| crystal | space group | theory | bulk modulus B_0 [GPa] |
|---|---|---|---|
| tantalum hafnium niobium carbide Ta₄Hf₃NbC₄ | P1 | SevenNet-l3i5 (machine-learned potential) | 203 |
| sodium lanthanum gold phosphide NaLaAuP | F4̄3m | PET-OMat-S (machine-learned potential) | 57 |
| Nb-V-Au compound NbV₃Au₄ | I4/mmm | hybrid DFT (HSE06) | 110 |
| GeB₂ZrS₃O₃ | P1 | PBE0-1/3 | 47 |
| tantalum tungsten silicide TaWSi₂ | Amm2 | PET-OMat-S (machine-learned potential) | 211 |
| strontium cadmium sulfide Sr₃CdS₄ | Pm3̄m | rev-vdW-DF2 | 54 |
| WVO4 | Imm2 | DFT (PBEsol) | 117 |
| Hf₅GeN₈ | R3̄m | SevenNet-0 (machine-learned potential) | 206 |
| RbNa2Sc3S6 | Cm | HSE12 | 53 |
| barium calcium magnesium antimonide Ba₂CaMg₆Sb₆ | P3̄1m | DFT (PBEsol) | 40 |
| barium titanium tin selenide Ba₂TiSnSe₆ | Fm3̄m | DFT-LDA | 59 |
| La2Rh3Ni | R-3m | DFT (PBEsol) | 146 |
| Mg-Zn-Ga compound MgZn₂Ga₃ | Cmmm | hybrid DFT (HSE06) | 58 |
| Sc-Mo-Al compound Sc₂MoAl₃ | R3̄m | DFT (PBEsol) | 111 |
| lanthanum gallium selenide LaGaSe₂ | Pmn2₁ | DFT (PBEsol) | 63 |
| K3Mg2F7 | I4/mmm | DFT (PBEsol) | 57 |